Computed values

Compound, Space group, Functional, Distance to the next valence band of its spin [eV]
Gd2HfO5, "Cmcm, orthorhombic", DFT-r2SCAN, 0.21